Simulation summary

According to r2SCAN, the (10-10) surface of Y3PtPd2Sn3 [P-62m] (19.3 Å slab) has a work function of 3.19 eV.
At the r2SCAN+D3(BJ) level, the (10-10) surface of IrCu3 [P63/mmc] (9.0 Å slab) shows a work function of 4.90 eV.
At the SCAN+rVV10 level, the (10-10) surface of CaCu2Si [R-3m] (5.9 Å slab) shows a work function of 3.81 eV.
At the r2SCAN level, the (100) surface of V5Pd [C2/m] (13.3 Å film) shows a work function of 3.98 eV.
At the SG4 level, the (110) surface of MgRuIrSn [F-43m] (4.4 Å slab) shows a work function of 3.76 eV.
At the PBEsol level, the (100) surface of TiRh5 [Cmmm] (5.7 Å slab) shows a work function of 4.79 eV.
At the HSE06 level, the (010) surface of Au3In2Sb [Cmcm] (3.7 Å film) shows a work function of 4.10 eV.
At the HSE06 level, the (010) surface of Ta5Mo3 [C2/m] (8.0 Å film) shows a work function of 3.79 eV.
According to r2SCAN+SOC, the (001) surface of WPd12 [Im-3] (3.7 Å slab) has a work function of 4.65 eV.
At the r2SCAN+SOC level, the (110) surface of MgTaPt2 [P4/mmm] (8.1 Å slab) shows a work function of 4.55 eV.
At the r2SCAN-L level, the (001) surface of LaIrIn2 [Cmcm] (16.3 Å film) shows a work function of 3.86 eV.
At the PBEsol level, the (100) surface of Mg2Ir2Si [P4/mbm] (12.2 Å slab) shows a work function of 4.09 eV.
At the r2SCAN level, the (10-10) surface of RhCo [P-3m1] (4.5 Å slab) (remark: doubtful: this method may have relaxed the cell to another structure than the given one) shows a work function of 4.79 eV.
According to PBEsol, the (10-11) surface of PtAg2 [P-3m1] (6.9 Å slab) has a work function of 4.79 eV.
According to HSE12, the (110) surface of Ag4Cu [I4/m] (13.4 Å slab) has a work function of 3.97 eV.
According to HSE06, the (111) surface of Mg2Sc6O [Fm-3m] (10.4 Å slab) has a work function of 3.94 eV.
At the HLE17 level, a (010)-cut slab of La6Ag5Al (thickness ≈ 8 Å, indexed as {110} in the underlying cubic cell, Zn substituted for the outermost Ag) shows a work function of 3.13 eV.
At the HSE06 level, the (101) surface of InGa2Sn [P4/nmm] (8.2 Å slab) shows a work function of 3.95 eV.
According to LDA, the (11-20) surface of La3Bi2Te [P-3m1] (9.2 Å film) has a work function of 3.54 eV.
According to PBEsol, the (001) surface of CrAg8 [I4/mmm] (4.1 Å slab) has a work function of 4.51 eV.
At the LDA+SOC level, the (0001) surface of Mg4Pt2Ag [R-3m] (14.2 Å slab) shows a work function of 3.40 eV.
At the HISS level, a 2D sheet of RhMn3Te8 (remark: doubtful: this k-mesh is coarse for a metal) shows a work function of 5.00 eV.
At the r2SCAN level, the (10-10) surface of TiRuP [P-62m] (10.7 Å slab) shows a work function of 3.88 eV.
At the r2SCAN+rVV10 level, the (110) surface of RhCu5 [P4/mmm] (5.5 Å slab) shows a work function of 4.78 eV.